DFT results

MnFe in No. 123
functional: DFT (PBEsol)
remark: doubtful: the run may have ended in a false, metastable or unconverged electronic or spin state
density of states within about 0.2 eV of the Fermi level: 1.504 states/eV per atom
mean Fermi velocity: 3.207 10⁵ m/s

LiAsO2 in No. 99
functional: PBE+D3
remark: doubtful
hole mass (harmonic mean over directions): 0.938 m_e